DFT results

1. α-cristobalite SiO2(101) with 4.9 single silanols per nm², etch step (*O)2SiF2 + FNO(g) → (*O)SiF3 + *ONO (FNO breaking the Si-O back bond; once the site has reacted with 1 HF), 1.63 nm² cell: RPBE//r²SCAN+rVV10 (remark: r2SCAN+rVV10 missed its lab check on barriers; a lower path may exist) activation barrier (from the adsorbed state) 0.87 eV, transition-state energy (relative to the separated reactants) 0.74 eV, reverse barrier 0.30 eV
2. otherwise H-terminated Si(001)-(2×1) with rebonded SB steps, reaction SiH3Cl(g) → SiH3* + Cl* (dissociative adsorption) at the two atoms of the upper terrace's last dimer (bare Si and bare Si), 4.73 nm² cell: HSE06-D3(BJ)//r²SCAN+rVV10 (remark: r2SCAN+rVV10 missed its lab check on barriers) activation barrier (from the adsorbed state) 0.13 eV, transition-state energy (relative to the separated reactants) -0.28 eV, reverse barrier 2.17 eV, overall barrier (largest rise from any state to a later one) 0.13 eV
3. bare Cu(111), reaction Co(CO)3(NO) → O* + C3CoNO3*, 0.88 nm² cell: r²SCAN+rVV10 (remark: this method missed its lab check on barriers) activation barrier (from the adsorbed state) 0.67 eV, transition-state energy (relative to the separated reactants) -0.43 eV
4. 4H-SiC(0001) that is otherwise covered with H, reaction SiH2(g) + CH3* → CH2(SiH3)* (insertion in a surface bond) at a surface Si atom, a neighbouring Si bears H, 0.98 nm² cell: r²SCAN+rVV10 (remark: not checked against measurements) activation barrier (from the adsorbed state) 0.72 eV, reverse barrier 2.90 eV
5. bare TiN(100), reaction [C4H12NSi]* + Mo(NMe2)4 → NMe2* + [C4H12NSi]Mo(NMe2)3* (Mo(NMe2)4 = tetrakis(dimethylamido)molybdenum) at a full inhibitor layer of bis(dimethylamino)dimethylsilane (bound by SiMe2(NMe2)2 → SiC4H12N* + C2H6N*; 1.1 per nm²), 1.78 nm² cell: optB88-vdW//r²SCAN+rVV10 (remark: not checked against measurements; a higher saddle may lie on the way; from a constrained structure, not a true saddle; its electronic state is in doubt) activation barrier (from the adsorbed state) 4.25 eV
6. (2×1) Ge(100) with one chlorine atom chemisorbed on each atom of the surface dimers, etch step (*Ge)2(*GeCl)GeCl + HF(g) → (*Ge)2GeClF + *GeHCl (HF breaking the Ge-Ge dimer bond), 1.28 nm² cell: r²SCAN+rVV10 (remark: this method missed its lab check on barriers) activation barrier (from the adsorbed state) 1.48 eV, transition-state energy (relative to the separated reactants) 1.20 eV, reverse barrier 0.86 eV, overall barrier (largest rise from any state to a later one) 1.48 eV
7. pristine Ru(0001), reaction C5H7O2* + H2 → Hacac + H* at a full inhibitor layer of acetylacetone (enol) (bound by Hacac → C5H7O2* + ½ H2; 2.5 per nm²), 1.57 nm² cell: r²SCAN+rVV10 (remark: this method missed its lab check on layers' densities and losses; the adsorbed molecule has a nearly broken bond) activation barrier (from the adsorbed state) 0.35 eV
8. clean GaP(110) surface, reaction Bi (adatom) + P (top layer) → Bi (top layer) + P (adatom) (an adatom's exchange into the top layer), 1.25 nm² cell: HSE06-D3(BJ)//r²SCAN+rVV10 (remark: not checked against measurements; a lower path may exist) activation barrier 2.00 eV, reverse barrier 0.86 eV
9. Cl-terminated Si(001)-(2×1) under +1.5% biaxial strain, reaction Ge (second layer) + Si (top layer) → Ge (top layer) + Si (second layer) (direct exchange between the top two layers; the two bonded atoms swap places directly, with no adatom or vacancy to help), 2.44 nm² cell: HSE06-D3(BJ)//r²SCAN+rVV10 (remark: not checked against measurements) activation barrier 3.45 eV, reverse barrier 3.12 eV
10. hydroxylated α-Al2O3(0001) surface (15.3 bridging OH nm⁻²), reaction O-H* + MoF6 → O-MoF5* + HF (first ligand exchange), 1.37 nm² cell: ωB97M-V//r²SCAN+rVV10 (remark: r2SCAN+rVV10 missed its lab check on barriers) activation barrier (from an intermediate) 0.27 eV, transition-state energy (relative to the separated reactants) -0.48 eV, reverse barrier (from an intermediate) 0.88 eV, overall barrier (largest rise from any state to a later one, desorption included) 0.61 eV
11. amorphous Si3N4 with 4.3 NH2 and 4.3 NH per nm², etch step (*N)3Si(NH2) + H2O(g) → (*N)2Si(NH2)(OH) + *NH (H2O breaking the Si-N back bond), at the Si that starts bonded to N at 1.73, N at 1.73, N at 1.79 and N at 1.79 Å, whose 1.79 Å bond breaks, 1.16 nm² cell: r²SCAN+rVV10 (remark: this method missed its lab check on barriers; its edge-sharing tetrahedra may be unusually reactive; one patch of a glass that a learned potential made; one site of one small amorphous model; the surface is metastable, as it has a lower form) activation barrier (from the adsorbed state) 0.91 eV, transition-state energy (relative to the separated reactants) 0.17 eV, reverse barrier 1.72 eV
12. amorphous HfO2 with 6.7×10¹⁴ OH/cm², reaction O-H* + RuCpEt(CO)2 → O-Ru(C5H5)(CO)2* + C2H6 (RuCpEt(CO)2 = dicarbonyl(cyclopentadienyl)(ethyl)ruthenium), 1.19 nm² cell: optB88-vdW//r²SCAN+rVV10 (remark: r2SCAN+rVV10 missed its lab check on barriers; one patch of a glass that a learned potential made) activation barrier (from the adsorbed state) 1.70 eV, transition-state energy (relative to the separated reactants) 0.55 eV
13. H12Si108 model of a-Si:H with 10% H, reaction Si-Si + H2O → Si-OH + H-Si of one molecule with one Si-Si bond, at one 2.45 Å bond picked for a low transition state, with the attacked Si bonded to 1 H and 3 Si, and the leaving Si to 4 Si at angles of 109°, 119° and 122° to the bond: rev-vdW-DF2 on r²SCAN+rVV10 geometries (remark: barely checked against measurements; a learned potential made the glass; probably about 0.2 eV too low, to judge by coupled cluster on molecules) activation barrier (from the molecule's lowest state beside the bond) 1.19 eV